Simulation summary

1. ZnCuAgGeTe4 [I-4]: r2SCAN+rVV10, quasi-harmonic to first order thermal expansion along c at 300 K by r2SCAN 4.3 10⁻⁶/K